Simulation summary

crystal & space group & method & result \\
\hline
HfTe$_{4}$ & P4/mcc, no. 124 & HSE06 with spin-orbit coupling & band gap by HSE06 with spin-orbit coupling 0.00 eV; topological band gap by HSE06 0.00 eV \\
BiTe2 & C2/m & HSE06 with spin-orbit coupling & band gap by HSE06 with spin-orbit coupling 0.00 eV; inversion energy by HSE06 (negative if inverted) -0.12 eV \\
rocksalt lutetium bismuthide & Fm$\bar{3}$m, no. 225 & HSE06 with spin-orbit coupling & band gap by HSE06 with spin-orbit coupling 0.00 eV; inversion energy by HSE06 (negative if inverted) -0.15 eV \\
Sb$_{8}$Te$_{9}$ & R$\bar{3}$m, no. 166 & HSE06 with spin-orbit coupling & band gap by HSE06 with spin-orbit coupling 0.00 eV; inversion energy by HSE06 (negative if inverted) -0.05 eV \\